Calculated properties

[r2SCAN + T-matrix and Boltzmann transport] 3C-SiC, Zr_C, q = +2, Zr displaced from the lattice site on relaxation, similar to a vacancy–interstitial complex, without phonon–carrier scattering (remark: this method missed its lab check on dopants that give free carriers; the defect's scattering is probably a little low; may not be converged in the phonon mesh; rough, as it's largely extrapolated to long waves): κ_L at 300 K with 1 × 10²¹ defects/cm³ = 55.2 W/(m·K)
[PBEsol (partly with r2SCAN force constants) + T-matrix and Boltzmann transport] wurtzite AlN (space group P6_3mc, hexagonal), Li_Al, direction-averaged, q = -2, n_def = 1e20 cm⁻³, carrier-phonon scattering not included (remark: the same calculation in r2SCAN missed its lab check on dopants that give free carriers; the defect's scattering is probably a little low): lattice thermal conductivity κ_L at 300 K including only the force-constant perturbation of the defect = 172 W/(m·K)
[r2SCAN + T-matrix and Boltzmann transport] ZnInGaO4 (space group R3m), W on Ga's site, ordered model, charge +3, no free-carrier scattering, 1e20 defects/cm³, averaged over directions (remark: this method missed its lab check on dopants that give free carriers; the defect's scattering is probably a little low; the real, disordered material conducts heat much less well): lattice contribution to thermal conductivity at 300 K including boundary scattering with L_b = 20 nm = 4.44 W/(m·K), lattice contribution to thermal conductivity at 300 K including boundary scattering with L_b = 100 nm = 7.16 W/(m·K), lattice contribution to thermal conductivity at 300 K including boundary scattering with L_b = 1000 nm = 11.8 W/(m·K)